DFT results

Q: What does r²SCAN give for Ba2NiPt4Sn3 [P-4m2]?
A: The average Bader volume per Ba atom is 25.0 Å^3, the average Bader volume per Ni atom is 15.7 Å^3, the average Bader volume per Pt atom is 26.3 Å^3 and the average Bader volume per Sn atom is 20.5 Å^3.

Task: estimate the r²SCAN result for PdS4Sc6 [Cmcm].
Answer: modulus of elasticity in shear 54.6 GPa, Young's modulus 138 GPa, Poisson's ratio ν 0.27, ρ_calc 4.06 g/cm3, incompressibility K 99.1 GPa and universal anisotropy index A^U 0.26